Computed values

| Crystal | System | Method | Remark | Result |
|---|---|---|---|---|
| hydrogenated amorphous silicon carbonitride (a-SiCN:H, 39 at.% H, Si₃₆N₂₂C₂₈H₅₄ cell) | reaction Si-H + HBr → Si-Br + H2 of one molecule with one Si-H bond, scissile bond 1.5 Å, one site picked for a low-lying TS, Si reaction center bound to 1 H, 2 N and 1 C, departing H bound to 1 Si | r2SCAN+rVV10 | the glass is a bond-switching model | ZPE correction to the energy of the unreacted molecule next to the bond (relative to the free gas and bare glass) 0.03 eV; ZPE correction to the barrier measured from the separated reactants (free gas and empty glass) 0.01 eV; vibrational zero-point term in the reaction energy (starting from the free molecule and the gas-free glass, ending with the by-product as free gas) -0.10 eV |
| low-density SiO₂ glass | reaction Si-O + HF → Si-F + H-O of one molecule with one Si-O bond, site selected as typical, Si–O distance 1.62 Å, first shell of 4 O for the attacked Si and 2 Si for the leaving O, Si–O–Si = 125° | r2SCAN+rVV10 | the glass is a bond-switching model | ZPE correction to the energy of the unreacted molecule next to the bond (relative to the free gas and bare glass) 0.09 eV |
| a-SiC:H (42 at.% H, Si₄₀C₄₄H₆₀) | reaction Si-H + H2 → Si-H + H2 of one molecule with one Si-H bond, single 1.48 Å bond chosen as typical, d(Si–H) = 1.48 Å and d(Si–C) = 1.84, 1.88, 1.95 Å at the attacked Si, leaving H coordinated to 1 Si | r2SCAN+rVV10 | the glass is a bond-switching model | ZPE correction to the energy of the unreacted molecule next to the bond (relative to the free gas and bare glass) 0.08 eV |
| a-Si:H supercell of composition H₁₂Si₁₀₈ (hydrogen atomic fraction 10%) | reaction Si-H + H2O → Si-OH + H2 of one molecule with one Si-H bond, at one 1.49 Å bond picked as typical, with the attacked Si bonded to H at 1.49, H at 1.49, Si at 2.30 and Si at 2.30 Å, and the leaving H to 1 Si | r2SCAN+rVV10 | a learned potential made the glass; some cells of the glass have a lower form | ZPE correction to the energy of the unreacted molecule next to the bond (relative to the free gas and bare glass) 0.08 eV; ZPE correction to the barrier measured from the separated reactants (free gas and empty glass) -0.05 eV; vibrational zero-point term in the reaction energy (starting from the free molecule and the gas-free glass, ending with the by-product as free gas) -0.15 eV |
| amorphous SiBCN with 8% H (modelled as Si28B24N54C8H10) | reaction B-C + H2 → B-H + H-C of one molecule with one B-C bond, at one 1.61 Å bond picked as typical, with the attacked B bonded to 2 N and 1 C, and the leaving C to 1 B and 3 Si at angles of 102°, 110° and 132° to the bond | r2SCAN+rVV10 | the glass is a bond-switching model; this glass's gap and easiest reactions may be those of defects | ZPE correction to the energy of the unreacted molecule next to the bond (relative to the free gas and bare glass) 0.04 eV; ΔZPE of reaction (vs. free molecule + bare glass) 0.28 eV |
| carbon-doped oxide (SiCOH) with two CH3 for every three Si (amorphous Si₂₇C₁₈O₄₅H₅₄ model) | reaction Si-CH3 + H2O → Si-OH + CH4 of one molecule with one Si-CH3 bond, 1.83 Å bond selected for a low-energy activated complex, first shell of 3 O and 1 C for the attacked Si, 3 H and 1 Si for the leaving C, Si–C–neighbor angles 110°, 111°, 113° | r2SCAN+rVV10 | the glass is a bond-switching model | ZPE correction to the energy of the unreacted molecule next to the bond (relative to the free gas and bare glass) 0.08 eV; ZPE correction to the barrier measured from the separated reactants (free gas and empty glass) -0.03 eV; vibrational zero-point term in the reaction energy (starting from the free molecule and the gas-free glass, ending with the by-product as free gas) 0.03 eV |
| SiOCN glass (H atomic fraction 11%, model stoichiometry Si₄₀O₄₀N₁₈C₁₀H₁₄) | reaction Si-O + NH3 → Si-NH2 + H-O of one molecule with one Si-O bond, for cleavage of one 1.65 Å bond chosen for its low transition- and final-state energies, with attack on Si bound to 2 O and 2 N, the leaving O bridging 2 Si at 134° | r2SCAN+rVV10 | the glass is a bond-switching model | ZPE correction to the energy of the unreacted molecule next to the bond (relative to the free gas and bare glass) 0.05 eV; ZPE correction to the barrier measured from the separated reactants (free gas and empty glass) 0.09 eV; ΔZPE of reaction (vs. free molecule + bare glass) 0.06 eV |